Calculated properties

We ran RPBE on r²SCAN geometries on Na on Ru's site in amorphous Ru50Ta50 (mean over sites) (remark: not checked against measurements; a learned potential made the glass; only 1 site gave a value; sites were chosen for an easy hop of the host's atom) and found that its energy gained on bringing a Ru vacancy from far away to a neighbouring site is 0.31 eV and its migration energy for exchange with a neighbouring Ru vacancy is 0.14 eV.